Calculated properties

| Compound | Symmetry | Case | Theory | Remark | Surface energy γ [J/m2] |
|---|---|---|---|---|---|
| monoclinic Mg$_{3}$ZnO$_{4}$ | C2/m, no. 12 | (010) facet, 6.0 Å film | PET-OMAD-S+D3(BJ) (machine-learned potential) | - | 2.56 |
| orthorhombic Pb$_{5}$S$_{3}$Se$_{2}$ | Imm2, no. 44 | (100) facet, 4.3 Å film | PET-MAD-S 1.6 (machine-learned potential) | - | 0.22 |
| cubic LiRuGa$_{2}$ | Fm-3m, no. 225 | (110) facet, 10.7 Å film | PBE | - | 0.97 |
| TiSi | Cmmm | (010) surface, 16.7 Å film | PBEsol | doubtful: it includes the strain energy of another functional's geometry | 1.41 |
| trigonal Hg$_{3}$S$_{2}$Te | P3m1, no. 156 | (11-20) facet, 4.4 Å film | PBEsol | doubtful: it includes the strain energy of another functional's geometry | 0.20 |
| rhombohedral NiAu | R-3m, no. 166 | (10-10) facet, 6.5 Å film | PBEsol | doubtful: it includes the strain energy of another functional's geometry | 1.71 |
| rhombohedral ZnGeN$_{2}$ | R3m, no. 160 | (11-20) facet, 6.4 Å film | LDA | doubtful: it includes the strain energy of another functional's geometry | 1.61 |
| tetragonal YFe$_{2}$B$_{2}$ | I4/mmm, no. 139 | (100) facet, 3.6 Å film | PET-OMat-S (machine-learned potential) | - | 2.17 |
| SrLaPd4As4 | C2/m | (010) surface, 4.3 Å film | PBE | doubtful: it includes the strain energy of another functional's geometry | 0.85 |
| orthorhombic Sc$_{2}$TaNbO$_{8}$ | Immm, no. 71 | (001) facet, 3.4 Å film | PBEsol | - | 0.98 |
| CuPt-ordered In$_{2}$AsSb | - | (11-20) facet, 9.1 Å film | MACE-MPA-0 (machine-learned potential) | - | 0.39 |
| rhombohedral CdSiP$_{2}$ | R3m, no. 160 | (11-20) facet, 7.8 Å film | revPBE | doubtful: it includes the strain energy of another functional's geometry | 0.16 |